DFT results

Compound	Space group	Case	Theory	Result
PdCu5Zn6	C2/m, monoclinic	Au substituting for Zn (Au_Zn) (next to 6 Cu, 2 Pd and 4 Zn), 1 of 18 replaced	HSE06	density of states within about 0.4 eV of the Fermi level 0.215 states/eV per atom
Cu3In	C2/m, monoclinic	Al substituting for In (Al_In), 1 of 8 replaced	r2SCAN	density of states within about 0.4 eV of the Fermi level 0.273 states/eV per atom
Ru7Co	P-6m2, hexagonal	Fe substituting for Ru (Fe_Ru) (site 4 of 4), 14.3% Fe substitution	PBEsol	density of states within about 0.4 eV of the Fermi level 1.041 states/eV per atom; spin polarisation near the Fermi level -5.13 %; net spin moment of the cell 2.83 μB; largest spin moment on one atom 1.894 μB
Ga6N5As	Cm, monoclinic	neutral interstitial O atom (O_i), supercell of 24 atoms	PBEsol	density of states within about 0.4 eV of the Fermi level 0.036 states/eV per atom
Ru5Rh	C2/m	-	r2SCAN	density of states within about 0.4 eV of the Fermi level 0.858 states/eV per atom
Ti3Pd5	P4/mmm, tetragonal	Cd substituting for Pd (Cd_Pd) (next to 2 Pd and 8 Ti), 1 of 20 replaced	optPBE-vdW	density of states within about 0.4 eV of the Fermi level 0.788 states/eV per atom
PdAg15	P-6m2, hexagonal	neutral missing Ag atom (V_Ag) (site 1 of 5), supercell of 32 atoms	r2SCAN	density of states within about 0.4 eV of the Fermi level 0.286 states/eV per atom
LuIr3B2	P6/mmm	Sc substituting for Lu, 1 in 6	HSE06	density of states within about 0.4 eV of the Fermi level 0.224 states/eV per atom